- H interstitial defect in a low-density amorphous InGaZnO4 network (5.53 g cm⁻³), 168-atom cell, configuration 6: HSE06 (relaxed in HSE06) (remark: a learned potential made the glass; not checked against measurements; the RPA puts such levels lower in energy) (+1/-1) transition level below the conduction band minimum (most stable site for each charge state, hydride only for charge -1) -0.66 eV, E_CBM − ε(+1/-1), each charge state in its own ground-state site -0.27 eV